Computed values

Calculations on a neutral titanium vacancy (site 2 of 3) in Ti₃NbAl₂C₂ [P3m1, #156] (32-atom cell, chemical potentials of the pure elements) with PBEsol yield an E_form of 6.0 eV.